{"formula": "cesium rubidium gold phosphide Cs3RbAu2P2", "sg": "No. 6", "xc": "PET-MAD-S 1.6 (machine-learned potential)", "atomic volume [Å³ per atom]": 34.2}
{"formula": "molybdenum iron silicide MoFe3Si2", "sg": "No. 123", "xc": "SevenNet-l3i5 (machine-learned potential)", "atomic volume [Å³ per atom]": 11.8}
{"formula": "strontium calcium oxide SrCa5O6", "sg": "No. 12", "xc": "rigid-ion Morse (force field)", "atomic volume [Å³ per atom]": 14.1}
{"formula": "Ge5Si2C", "sg": "Cmm2", "xc": "DFT-PBEsol", "atomic volume [Å³ per atom]": 18.9}
{"formula": "GaAgSeSO8", "sg": "No. 8", "xc": "DFT-r2SCAN", "atomic volume [Å³ per atom]": 12.8}
{"formula": "Ga2In2CdZnSe4Te4", "sg": "No. 5", "xc": "DFT-HSE06", "atomic volume [Å³ per atom]": 30.5}
{"formula": "Mg5Se3STe", "sg": "No. 8", "xc": "DFT-r2SCAN", "atomic volume [Å³ per atom]": 21.0}
{"formula": "TaSrNO2", "sg": "No. 26", "xc": "AM05", "atomic volume [Å³ per atom]": 13.2}
{"formula": "niobium vanadium oxide NbV3O10", "sg": "No. 6", "xc": "HSE06+D3", "atomic volume [Å³ per atom]": 12.7}
{"formula": "SnPo", "sg": "No. 216", "xc": "DFT (LDA)", "atomic volume [Å³ per atom]": 45.0}
{"formula": "AlMo6", "sg": "C2/m", "xc": "EAM (force field)", "atomic volume [Å³ per atom]": 16.0}
{"formula": "Sn3Ni3CaBa2Ge6", "sg": "No. 42", "xc": "SevenNet-l3i5 (machine-learned potential)", "atomic volume [Å³ per atom]": 22.0}
{"formula": "Sn4K2Se5S3", "sg": "No. 1", "xc": "PET-MAD-S 1.6 (machine-learned potential)", "atomic volume [Å³ per atom]": 32.0}
{"formula": "potassium sodium gallium telluride KNa2Ga3Te6", "sg": "No. 12", "xc": "DFT-PBEsol", "atomic volume [Å³ per atom]": 28.1}
{"formula": "Y-Pd-Zn compound YPdZn", "sg": "No. 189", "xc": "DFT-PBEsol", "atomic volume [Å³ per atom]": 19.0}
{"formula": "AlSr2GeAs", "sg": "No. 11", "xc": "WC", "atomic volume [Å³ per atom]": 28.8}